| Compound | Symmetry | System | Theory | Remark | Result |
|---|---|---|---|---|---|
| CaTaGe(101) surface | P4/nmm, #129 | 10.8-Å-thick slab | hybrid DFT (HSE06) | - | N(E) within ~0.2 eV of E_F 0.369 states/eV per atom |
| Cu3SbTe4(100) surface | I-42m, #121 | 6.0-Å-thick slab | hybrid DFT (HSE06) | - | N(E) within ~0.2 eV of E_F 0.335 states/eV per atom |
| NiCu2Sn4 | R-3m | (0001) surface, 8.8 Å film | r2SCAN+rVV10 | - | N(E) within ~0.2 eV of E_F 0.620 states/eV per atom |
| Co3Si(110) surface | Cmcm, #63 | 14.2-Å-thick slab | r2SCAN+rVV10 | - | N(E) within ~0.2 eV of E_F 0.540 states/eV per atom; electron spin polarization in an energy window around E_F -31.57 %; highest spin moment of any atom 1.921 μ_B |
| ZrNb2Mo2 | - | (001)-cut slab, around 9 Å in thickness, indices relative to the ordered structure's axes, outermost Mo exchanged for Ta | HSEsol | - | N(E) within ~0.2 eV of E_F 0.941 states/eV per atom |
| SrAuZn3(100) surface | I4mm, #107 | 4.3-Å-thick slab | DFT (r2SCAN) | doubtful | N(E) within ~0.2 eV of E_F 0.376 states/eV per atom |
| NbRh2Zn(100) surface | I4/mmm, #139 | 6.1-Å-thick slab | DFT (r2SCAN) | - | N(E) within ~0.2 eV of E_F 0.989 states/eV per atom |
| Ti5PdSb2(101) surface | I4/mcm, #140 | 11.5-Å-thick slab | SG4 | - | N(E) within ~0.2 eV of E_F 1.316 states/eV per atom |
| VMoRu | P4/nmm, #129 | - | hybrid DFT (HSE06) | - | N(E) within ~0.2 eV of E_F 0.477 states/eV per atom |
| Ta4Cr | I4/m, #87 | - | rev-vdW-DF2+SOC | - | N(E) within ~0.2 eV of E_F 1.146 states/eV per atom |
| Ni2CuAl | I-4m2 | - | hybrid DFT (HSE06) | - | N(E) within ~0.2 eV of E_F 0.307 states/eV per atom; Fermi-surface average of v_F 8.135 10⁵ m/s |
| MnCoPt2Ni2 | P2/m, #10 | - | DFT (r2SCAN) | - | N(E) within ~0.2 eV of E_F 0.651 states/eV per atom; electron spin polarization in an energy window around E_F -44.42 %; highest spin moment of any atom 3.815 μ_B |
| TiRuO4(001) surface | P21/c, #14 | 4.9-Å-thick slab | DFT (r2SCAN) | - | N(E) within ~0.2 eV of E_F 0.330 states/eV per atom |
| Fe5AlSi4(110) surface | P4/mmm, #123 | 7.8-Å-thick slab | BEEF-vdW | - | N(E) within ~0.2 eV of E_F 0.911 states/eV per atom |
| TaW2B4(100) surface | Immm, #71 | 7.7-Å-thick slab | TM | - | N(E) within ~0.2 eV of E_F 0.527 states/eV per atom |
| VCo3 | Pm-3m, #221 | - | DFT (r2SCAN) | - | N(E) within ~0.2 eV of E_F 0.639 states/eV per atom; Fermi-surface average of v_F 3.116 10⁵ m/s |